First-principles data

With r²SCAN with spin–orbit coupling, we obtain for MnCo5Al4 (P4/mmm) a m$_{orb}$(Mn) for M ∥ c of 0.013 μ_B and a Mn orbital moment for magnetization along the a axis of 0.013 μ_B.
Calculations on V$_{2}$RhIr$_{3}$ (Cmmm, #65) with r²SCAN yield a η$_{Q}$(Rh) of 0.54.
With r²SCAN, we obtain for Ce$_{2}$PtGa (Amm2, #38) a mean Bader effective charge Q$_{B}$ of Ce of 1.33 e, a mean Bader effective charge Q$_{B}$ of Pt of -1.73 e and a mean Bader effective charge Q$_{B}$ of Ga of -0.93 e.
Calculations on AuSH (Aem2, #39) with r²SCAN+rVV10 yield an Au-site V$_{zz}$ of -49.1 ×10²¹ V/m², a η$_{Q}$(Au) of 0.21, a modulus of the gold nuclear quadrupole coupling e²Qq/h of 650 MHz and a max. NQR freq. (Au) of 327 MHz.
Calculations on YMnRu (Imma, #74) with r²SCAN with spin–orbit coupling yield a magnetic anisotropy energy density of 2.54 MJ/m³ and a magnetocrystalline anisotropy energy of 0.86 meV per magnetic atom.
Calculations on KCu(SO4)2 (C2/m) with r²SCAN shifted to the HSE06 gap yield an α$_{direct}$ at λ = 589 nm of 20 per μm.
With r²SCAN, we obtain for Zr3IrPd (Cmcm) an Ir-site V$_{zz}$ of -7.60 ×10²¹ V/m², a η$_{Q}$(Ir) of 0.23, a modulus of the iridium nuclear quadrupole coupling e²Qq/h of 150 MHz and a max. NQR freq. (Ir) of 75.6 MHz.
Calculations on tungsten incorporated on the titanium sublattice in ordered PbZr$_{0.5}$Ti$_{0.5}$O$_{3}$ (R3m, #160) with r²SCAN with HSE06 band edges yield a (2+/1+) defect level above the top of the valence band of 3.08 eV, a (2+/1+) defect level below the bottom of the conduction band of 0.80 eV, a (1+/0) defect level above the top of the valence band of 3.34 eV, a donor ionization energy (1+/0) of 0.54 eV, an acceptor ionization energy (0/1-) of 3.43 eV and a (0/1-) defect level below the bottom of the conduction band of 0.46 eV.
With r²SCAN, we obtain for La$_{2}$Pd$_{4}$AuSn$_{3}$ (P$\bar{4}$m2, #115) a modulus of the gold nuclear quadrupole coupling e²Qq/h of 211 MHz and a max. NQR freq. (Au) of 106 MHz.
Calculations on Y4CTe2 (C2/m) with r²SCAN+rVV10 yield a magnetic moment of 0.00 μB/atom.
Calculations on holes in Ag$_{2}$CdO$_{4}$ (I4$_{1}$/a, #88) with HSE06 with spin–orbit coupling (remark: The holes are so heavy that they may hop rather than move in bands, which the calculation assumes) yield a S (300 K, doping 1e+18 cm⁻³) of 807 μV/K, a S (300 K, doping 1e+19 cm⁻³) of 609 μV/K, a S (300 K, doping 1e+20 cm⁻³) of 411 μV/K and a S (300 K, doping 1e+21 cm⁻³) of 215 μV/K.
With r²SCAN with HSE06 band edges, we obtain for lead incorporated on the bismuth sublattice in CaBi$_{2}$O$_{4}$ (C2/m, #12) (optimal growth conditions for forming the defect) a defect formation energy ΔH$_{D}$,q (q = +1, E$_{F}$ = E$_{V}$) of 0.11 eV.
With HSE06 with spin–orbit coupling, we obtain for K2PtTe2 (Immm) an undoped thermopower S at 600 K with relaxation time inversely proportional to the DOS of -266 μV/K and an undoped thermopower S at 900 K with relaxation time inversely proportional to the DOS of -351 μV/K.
With B3LYP, we obtain for VCo3 (P63/mmc) a formation energy of 0.00 eV atom⁻¹.
Calculations on interstitial O in BaGeTeO6 (P312) (in the growth that favours it most) with r²SCAN with HSE06 band edges yield a defect formation energy ΔH$_{D}$,q (q = +2, E$_{F}$ = E$_{V}$) of -0.16 eV and a defect formation energy ΔH$_{D}$,q (q = +1, E$_{F}$ = E$_{V}$) of 0.84 eV.
Calculations on the 197Au Mössbauer spectrum of Hf3AuIn2 (P4/mmm) with r²SCAN yield a ΔE$_{Q}$(Au) of -2.34 mm/s, an Au-site V$_{zz}$ of -22.1 ×10²¹ V/m² and a η$_{Q}$(Au) of 0.00.